Calculated properties

We ran HSE06 on Zr₂CoSi₂ (C2/m) and found that its calculated band gap is 0.0 eV. We ran BLYP on ordered Sr₀.₅Ca₁.₅Zn(1 1 0) (P4mm) (10.5 Å thick film) and found that its calculated band gap is 0.0 eV. When Sr₄S₃ (R3̄m) is calculated with PBEsol, the calculated band gap is 0.0 eV. When the (11-20) surface of Cs3GaF6 (R-3) (10.1 Å film) is calculated with HSE06 (remark: doubtful: the cells may differ in a second way, such as a distortion that only some of them made, so their differences needn't come from the stated change), the calculated band gap is 7.2 eV. When the (11-20) surface of VSnO2 (R-3m) (9.1 Å film) is calculated with HSE06, the calculated band gap is 0.0 eV. When ordered Sc₂P₀.₅As₀.₅Bi (Imma) is calculated with PBEsol, the calculated band gap is 0.0 eV. When BaIrRhP₂(1 0 0) (I4̄m2) (5.9 Å thick film) is calculated with HISS, the calculated band gap is 0.0 eV. We ran PBEsol on PdPtPTe₃ (C2/m) and found that its calculated band gap is 0.0 eV. We ran GW (G0W0@r²SCAN) on BaMnP2O7 (P-1) and found that its calculated band gap is 5.9 eV. When the (110) surface of MgAgSn (I4/mmm) (4.5 Å film) is calculated with PBEsol, the calculated band gap is 0.0 eV. We ran HSEsol on a (101)-oriented film of TaAl₆ (~8 Å thick ({771} of the parent cubic lattice), outermost Al replaced by Ga) and found that its calculated band gap is 0.0 eV. When an ultrathin sheet of PbBi₂S₄ (R3̄m) (1 monolayer) is calculated with BEEF-vdW, the calculated band gap is 1.3 eV.